Simulation summary

r2SCAN+DMFT at 300 K with a fixed double counting predicts that Co3Rh4Pt in P4/mmm (double counting: fixed, bands: r2scan, kelvin: 300) has a magnetic-ion character at the poorer band edge in DMFT, set to 0 if gapless or if a wide band determines the gap of 0.00 %.
r2SCAN+DMFT at 600 K with a fixed double counting predicts that RhFe3La2Ge4 in P-4m2 (double counting: fixed, bands: r2scan, kelvin: 600) has a magnetic-ion character at the poorer band edge in DMFT, set to 0 if gapless or if a wide band determines the gap of 0.00 %.
PBEsol+DMFT at 600 K with a fixed double counting gives FeRu2 in Cmcm (double counting: fixed, bands: pbesol, kelvin: 600) a magnetic-ion character at the poorer band edge in DMFT, set to 0 if gapless or if a wide band determines the gap of 0.00 %.
PBEsol+DMFT at 600 K with a fixed double counting gives Ga8MnMo in Pm-3m (double counting: fixed, bands: pbesol, kelvin: 600) a magnetic-ion character at the poorer band edge in DMFT, set to 0 if gapless or if a wide band determines the gap of 0.00 %.